Computed values

ordered Ga0.5Al0.5Sb (space group R3m) was studied in DFT-r2SCAN, where its shear elastic modulus equals 33 GPa and its Young's modulus of elasticity equals 83 GPa.